Q: What does transition-state theory with Eckart tunneling on ωB97M-V//ωB97X-D3(BJ) give for the gas-phase abstraction Mo(PhMe)2 + H → Mo(cyclo[C(CH2)CHCHCHCHCH])(PhMe) + H2 (remark: not checked against measurements)?
A: The log10 of the per-collision reaction probability at 100 °C in the high-pressure limit is -6.1, the log10 of the per-collision reaction probability at 200 °C in the high-pressure limit is -5.3, the log10 of the per-collision reaction probability at 300 °C in the high-pressure limit is -4.8 and the log10 of the per-collision reaction probability at 400 °C in the high-pressure limit is -4.3.